Calculated properties

Crystal, Space group, System, Theory, Remark, Substitution energy [eV]
CdZnSSe, P3m1, "Cu substituting for Zn (site 3 of 3), 1 in 9", DFT (PBEsol), -, 1.52
HfWN₂, "P-6m2, hexagonal", "nitrogen-site carbon, substituted fraction x = 1/18", DFT (PBE), -, 0.35
YGe₂NbO₈, "I-4, tetragonal", "germanium-site indium (site 1 of 2), substituted fraction x = 1/4", DFT (PBE), doubtful: it includes the strain energy of another functional's geometry, 1.28
ZrTi3O8, Pm, "Nb substituting for Ti (site 3 of 3), 1 in 6", DFT (PBE), doubtful: it includes the strain energy of another functional's geometry, 1.75
VNbSe₄, "P-6m2, hexagonal", "niobium-site germanium, substituted fraction x = 1/4", PBE+D3(BJ), -, 3.81
Ti₂N₂ClBr, "Pmm2, orthorhombic", "bromine-site sulfur, substituted fraction x = 1/4", DFT (r2SCAN), doubtful: it includes the strain energy of another functional's geometry, 2.32
1T-PtSe2, P-3m1, "As substituting for Se, under +1.6% of biaxial strain in the (0001) plane, 1 in 18", SevenNet-0 (machine-learned potential), doubtful: it includes the strain energy of another functional's geometry, 0.08
NaLiHg, "P-6m2, hexagonal", "lithium-site silver, substituted fraction x = 1/12", DFT (PBEsol), doubtful: it includes the strain energy of another functional's geometry, 0.19